GaLa2Te (R-3m, rhombohedral) was studied in DFT-PBEsol, where its elastic Debye temperature equals 196.3 K.
H4PtSr2 (I4/mmm, tetragonal) (ε_biax = -2% in the (001) plane) was studied in SevenNet-l3i5 (machine-learned potential) (remark: without LO-TO splitting), where its top optical phonon equals 1951 cm-1.